Zr₂RuZn₃ in R3̄m, neutral Zr antisite on the Ru site, periodic cell with 24 atoms by r²SCAN → average DOS within approximately ±0.4 eV of the Fermi level 0.800 states/eV per atom
Y₂Ni₂Cu₃ in C2/m, (100)-oriented surface, 8.8 Å thick film by PBEsol → work function Φ 3.15 eV
Y6SbTe3S2 in C2/m, (010) surface, 6.2 Å film by r²SCAN → work function Φ 2.60 eV
W₂Mo₂Co in Cm, (010)-oriented surface, 4.7 Å thick film by HSE06 → computed Eg 0.00 eV